LAK on r2SCAN geometries predicts that an O atom (neighbours Ga at 1.91 Å (which has 3 O), Zn at 1.99 Å (4 O), Zn at 2.06 Å (5 O), Zn at 2.12 Å (5 O); 2.01 Å from the defect) at an O vacancy (charge +1; the missing O was bonded to 2 In and 1 Ga; nearest metals Ga at 1.3 Å, In at 2.3 Å, In at 3.0 Å, Zn at 3.1 Å and Zn at 3.6 Å) in amorphous InGaZnO$_{4}$ cooled from the melt at 270 K/ps (remark: a learned potential made the glass; it may ionize in a larger cell; this form is never the stable one in HSE06) has a s-like net spin within the atom's PAW radius of 0.008 electrons and an α minus β p-electron population in the atom's PAW sphere of 0.066 electrons. LAK on r2SCAN geometries gives an O atom (neighbours Zn at 1.93 Å (which has 3 O), Zn at 2.03 Å (4 O), Zn at 2.07 Å (3 O), Zn at 2.14 Å (4 O); 3.1 Å from the defect) at an O vacancy holding one H (charge 0; as H on metal; the missing O was bonded to 4 Zn; nearest metals Zn at 1.7 Å, Zn at 2.1 Å, Zn at 2.2 Å, Zn at 2.7 Å and Ga at 3.2 Å) in amorphous GaZnO_x (Ga/Zn = 1/5) (remark: a learned potential made the glass; it may ionize in a larger cell; this form is never the stable one in HSE06) a s-like net spin within the atom's PAW radius of 0.013 electrons and an α minus β p-electron population in the atom's PAW sphere of 0.038 electrons. LAK on r2SCAN geometries predicts that an In atom (neighbours O at 2.00, 2.10, 2.16, 2.17 and 2.27 Å; nearest metal Zn at 3.10 Å; 4.78 Å from the defect) at an O vacancy holding one H (charge 0; as H on metal; the missing O was bonded to 1 In and 2 Ga; nearest metals Ga at 1.9 Å, Ga at 1.9 Å, Zn at 3.0 Å, Ga at 3.1 Å and Ga at 3.2 Å) in a-InGaZnO (In:Ga:Zn = 1:2:1) (remark: a learned potential made the glass; this form is never the stable one in HSE06) has a s-like net spin within the atom's PAW radius of 0.009 electrons, an α minus β p-electron population in the atom's PAW sphere of 0.007 electrons and a d spin density integrated over the atom's PAW sphere of 0.001 electrons. DFT (r2SCAN) predicts that an H atom (nearest O at 0.977 and 2.46 Å; its O has Ga at 1.91 Å (which has 4 O), Zn at 1.99 Å (4 O), Zn at 2.46 Å (5 O)) at interstitial H (charge 0; as a hydroxyl; nearest metals Ga at 2.4 Å, Zn at 2.5 Å, Ga at 2.6 Å, Zn at 2.7 Å and Zn at 2.8 Å) in amorphous GaZnO_x (Ga/Zn = 1/2) (remark: a learned potential made the glass; this form is never the stable one in HSE06) has a s-like net spin within the atom's PAW radius of -0.002 electrons. DFT (r2SCAN) predicts that a Ga atom (neighbours O at 1.82, 1.87 and 1.88 Å; nearest metal Zn at 2.92 Å; 1.76 Å from the defect) with the most spin in its sphere at an O vacancy (charge +1; the missing O was bonded to 3 In and 1 Ga; nearest metals Ga at 1.8 Å, In at 2.4 Å, In at 2.5 Å, In at 2.6 Å and Zn at 3.0 Å) in a-InGaZnO (In:Ga:Zn = 1:3:2) (remark: a learned potential made the glass; this form is never the stable one in HSE06) has a s-like net spin within the atom's PAW radius of 0.100 electrons, an α minus β p-electron population in the atom's PAW sphere of 0.100 electrons and a d spin density integrated over the atom's PAW sphere of 0.003 electrons. LAK on r2SCAN geometries predicts that a Zn atom (neighbours O at 1.89, 1.92 and 2.07 Å; H at 1.71 Å; nearest metal Zn at 2.69 Å; 1.71 Å from the defect) at interstitial H (charge 0; as H on metal; nearest metals Zn at 1.7 Å, Zn at 1.8 Å, Zn at 2.1 Å, Zn at 3.0 Å and Zn at 3.1 Å) in amorphous InZnO_x (In/Zn = 1/5) (remark: a learned potential made the glass; the structure isn't a minimum in HSE06; this form is never the stable one in HSE06) has a s-like net spin within the atom's PAW radius of 0.001 electrons, an α minus β p-electron population in the atom's PAW sphere of 0.019 electrons and a d spin density integrated over the atom's PAW sphere of 0.032 electrons. LAK on r2SCAN geometries predicts that a Ga atom (neighbours O at 1.85, 1.86 and 1.92 Å; nearest metal In at 3.16 Å; 1.8 Å from the defect) with the most spin in its sphere at an O vacancy (charge +1; the missing O was bonded to 2 In and 1 Ga; nearest metals Ga at 1.8 Å, In at 2.5 Å, In at 2.6 Å, Ga at 2.9 Å and In at 3.6 Å) in amorphous In-Ga oxide (In:Ga = 3:1) (remark: a learned potential made the glass; it may ionize in a larger cell; this form is never the stable one in HSE06) has a s-like net spin within the atom's PAW radius of 0.119 electrons, an α minus β p-electron population in the atom's PAW sphere of 0.106 electrons and a d spin density integrated over the atom's PAW sphere of 0.000 electrons. HSE06 on r2SCAN geometries predicts that an O atom (neighbours Ga at 1.81 Å (which has 4 O), In at 2.13 Å (5 O), In at 2.13 Å (6 O); 2.44 Å from the defect) at interstitial H (charge 0; as H on metal; nearest metals Ga at 2.2 Å, In at 2.8 Å, Ga at 2.8 Å, Ga at 3.0 Å and Ga at 3.1 Å) in amorphous In-Ga oxide (In:Ga = 1:5) (remark: a learned potential made the glass; the structure isn't a minimum in HSE06; this form is never the stable one in HSE06) has a s-like net spin within the atom's PAW radius of 0.004 electrons and an α minus β p-electron population in the atom's PAW sphere of 0.069 electrons. DFT (r2SCAN) gives an H atom (neighbours Zn at 1.80 Å (which has 4 O), In at 2.04 Å (5 O); nearest O at 2.31 and 2.46 Å) at interstitial H (charge 0; as H on metal; nearest metals Zn at 1.8 Å, In at 2.0 Å, Zn at 3.1 Å, In at 3.1 Å and Zn at 3.1 Å) in a-InGaZnO (In:Ga:Zn = 4:2:3) (remark: a learned potential made the glass; the structure isn't a minimum in HSE06; this form is never the stable one in HSE06) a s-like net spin within the atom's PAW radius of 0.154 electrons. HSE06 on r2SCAN geometries predicts that an O atom (neighbours Ga at 1.84 Å (which has 4 O), Ga at 1.86 Å (4 O), Zn at 2.08 Å (5 O); 2.91 Å from the defect) at an O vacancy (charge +1; the missing O was bonded to 3 Ga and 1 Zn; nearest metals Ga at 1.7 Å, Ga at 2.0 Å, Ga at 2.4 Å, Zn at 2.6 Å and Ga at 3.6 Å) in a-InGaZnO (In:Ga:Zn = 1:4:1) (remark: a learned potential made the glass; this form is never the stable one in HSE06) has a s-like net spin within the atom's PAW radius of 0.003 electrons and an α minus β p-electron population in the atom's PAW sphere of 0.049 electrons. LAK on r2SCAN geometries gives a Ga atom (neighbours O at 1.82, 1.86, 1.88 and 1.91 Å; nearest metal Ga at 2.97 Å; 5.14 Å from the defect) at an O vacancy holding one H (charge 0; as H on metal; the missing O was bonded to 2 Ga and 2 Zn; nearest metals Zn at 1.8 Å, Zn at 2.2 Å, Ga at 2.7 Å, Ga at 3.1 Å and Ga at 3.4 Å) in a-InGaZnO (In:Ga:Zn = 1:3:6) (remark: a learned potential made the glass; this form is never the stable one in HSE06) a s-like net spin within the atom's PAW radius of 0.002 electrons, an α minus β p-electron population in the atom's PAW sphere of 0.001 electrons and a d spin density integrated over the atom's PAW sphere of 0.001 electrons. LAK on r2SCAN geometries predicts that an O atom (neighbours Zn at 1.91 Å (which has 4 O), Zn at 1.92 Å (3 O), In at 2.07 Å (5 O); 2.58 Å from the defect) at interstitial H (charge 0; as H on metal; nearest metals Zn at 1.7 Å, Zn at 1.8 Å, Ga at 2.9 Å, In at 3.0 Å and Zn at 3.1 Å) in a-InGaZnO (In:Ga:Zn = 5:1:6) (remark: a learned potential made the glass; the structure isn't a minimum in HSE06; this form is never the stable one in HSE06) has a s-like net spin within the atom's PAW radius of 0.002 electrons and an α minus β p-electron population in the atom's PAW sphere of 0.091 electrons.